Computed values

At the r2SCAN level, an O atom (bonded to 1 In and 3 Zn at 1.90 to 2.44 Å) in amorphous In-Zn mixed oxide with a molar In-to-Zn ratio of 1:3 (non-defective cell, melt-quench realization 7) (remark: such values missed their lab check; a learned potential made the glass) shows a C_Q(¹⁷O) of 3.30 MHz and an asymmetry parameter of the nuclear quadrupole interaction of 0.15. According to LAK on r2SCAN geometries, an O atom (bonded to 3 Ga; 3.52 Å from the defect) at an O vacancy holding two H (charge +2; as one H on metal and a hydroxyl; the missing O was bonded to 3 Ga; nearest metals Ga at 1.9 Å, Ga at 2.3 Å, Ga at 2.5 Å, Ga at 2.7 Å and Ga at 2.9 Å) in a-Ga$_{2}$O$_{3}$ (remark: such values missed their lab check; a learned potential made the glass) has a C_Q(¹⁷O) of 4.37 MHz. According to r2SCAN, an O atom (bonded to 1 Ga and 2 Zn; 2.81 Å from the defect) at interstitial H (charge -1; as H on metal; nearest metals Zn at 1.6 Å, Ga at 1.8 Å, Zn at 2.9 Å, Ga at 3.0 Å and Ga at 3.3 Å) in amorphous 1:1:2 indium-gallium-zinc oxide (remark: such values missed their lab check; a learned potential made the glass; usually not the lowest form at this charge; includes a lasting rearrangement of the glass) has a C_Q(¹⁷O) of 4.25 MHz and an asymmetry parameter of the nuclear quadrupole interaction of 0.53. According to r2SCAN, an O atom (bonded to 2 In and 1 Zn at 1.90 to 2.13 Å) in amorphous In-Zn mixed oxide with a molar In-to-Zn ratio of 1:5 (non-defective cell, melt-quench realization 5) (remark: such values missed their lab check; a learned potential made the glass) has a C_Q(¹⁷O) of 2.77 MHz and an asymmetry parameter of the nuclear quadrupole interaction of 0.28. At the LAK on r2SCAN geometries level, an O atom (bonded to 2 In and 2 Zn; 3.60 Å from the defect) at interstitial H (charge +1; as a hydroxyl; nearest metals Zn at 2.3 Å, Zn at 2.4 Å, In at 2.5 Å, Zn at 2.5 Å and Zn at 2.6 Å) in amorphous In-Zn mixed oxide with a molar In-to-Zn ratio of 1:2 (remark: such values missed their lab check; a learned potential made the glass) shows a C_Q(¹⁷O) of 2.30 MHz. At the LAK on r2SCAN geometries level, an O atom (bonded to 2 In and 1 Zn; 2.81 Å from the defect) at an O vacancy (charge 0; the missing O was bonded to 3 In and 1 Zn; nearest metals In at 1.7 Å, Zn at 1.9 Å, In at 2.5 Å, In at 2.6 Å and In at 3.2 Å) in amorphous 2:1:3 indium-gallium-zinc oxide (remark: such values missed their lab check; a learned potential made the glass; includes a lasting rearrangement of the glass) shows a C_Q(¹⁷O) of 5.24 MHz. At the LAK on r2SCAN geometries level, an O atom (bonded to 1 Ga and 3 Zn; 3.24 Å from the defect) at an O vacancy holding one H (charge -1; as H on metal; the missing O was bonded to 1 Ga and 2 Zn; nearest metals Zn at 1.5 Å, Zn at 2.1 Å, Ga at 2.7 Å, Ga at 2.9 Å and Ga at 3.4 Å) in amorphous Ga-Zn mixed oxide with a molar Ga-to-Zn ratio of 1:1 (remark: such values missed their lab check; a learned potential made the glass; metals trap two of the electrons) shows a C_Q(¹⁷O) of 1.70 MHz. At the r2SCAN level, an O atom (bonded to 4 In; 3.78 Å from the defect) at interstitial H (charge -1; as a hydroxyl; nearest metals In at 2.5 Å, Ga at 2.7 Å, In at 2.8 Å, In at 2.8 Å and Ga at 2.9 Å) in amorphous In-Ga mixed oxide with a molar In-to-Ga ratio of 2:1 (remark: such values missed their lab check; a learned potential made the glass; it may ionize in a larger cell; metals trap two of the electrons, and in HSE06 such forms are almost never as stable as charge +1; includes a lasting rearrangement of the glass) shows a C_Q(¹⁷O) of -2.42 MHz and an asymmetry parameter of the nuclear quadrupole interaction of 0.43. According to HSE06 on r2SCAN geometries, an O atom (bonded to 4 In; 2.70 Å from the defect) at an O vacancy holding one H (charge +1; as H on metal; the missing O was bonded to 4 In; nearest metals In at 1.9 Å, In at 2.2 Å, In at 2.2 Å, In at 2.7 Å and In at 3.4 Å) in a-In$_{2}$O$_{3}$ (remark: such values missed their lab check; a learned potential made the glass) has a C_Q(¹⁷O) of 4.32 MHz. At the HSE06 on r2SCAN geometries level, an O atom (bonded to 2 In and 1 Zn at 1.93 to 2.10 Å) in amorphous In-Ga-Zn oxide (In:Ga:Zn = 4:1:1) (defect-free, quenched sample 7) (remark: such values missed their lab check; a learned potential made the glass) shows a C_Q(¹⁷O) of 4.94 MHz. At the r2SCAN level, an O atom (bonded to 2 In and 2 Ga; to 2 In and 1 Ga without the defect; 3.20 Å from the defect) at interstitial H (charge -1; as H on metal; nearest metals Ga at 1.8 Å, In at 1.9 Å, Ga at 2.2 Å, Ga at 3.2 Å and Ga at 3.3 Å) in amorphous 1:4:1 indium-gallium-zinc oxide (remark: such values missed their lab check; a learned potential made the glass; usually not the lowest form at this charge; includes a lasting rearrangement of the glass) shows a C_Q(¹⁷O) of 2.69 MHz and an asymmetry parameter of the nuclear quadrupole interaction of 0.33. At the HSE06 on r2SCAN geometries level, an O atom (bonded to 3 In and 1 Zn; 2.71 Å from the defect) at an O vacancy holding two H (charge +2; as one H on metal and a hydroxyl; the missing O was bonded to 4 In; nearest metals In at 1.9 Å, In at 2.0 Å, In at 2.4 Å, In at 2.6 Å and In at 3.3 Å) in amorphous In-Zn oxide (In:Zn = 2:1) (remark: such values missed their lab check; a learned potential made the glass; includes a lasting rearrangement of the glass) shows a C_Q(¹⁷O) of 1.93 MHz.